DFT results

Compound	Symmetry	System	Functional	Lattice component of thermal conductivity (κ_l) [W m⁻¹ K⁻¹]	Lattice thermal conductivity without isotope scattering [W m⁻¹ K⁻¹]	κ_L at 100 nm grain size [W m⁻¹ K⁻¹]	Thermal diffusivity of the lattice [mm²/s]	Isochoric heat capacity Cv [MJ/(m³ K)]	Heat-capacity-weighted anharmonic linewidth (% of frequency)
tetragonal Mn2BaP2	I4/mmm	T = 300 K	DFT (r2SCAN)	5.7	5.7	3.9	3.2	1.80	0.98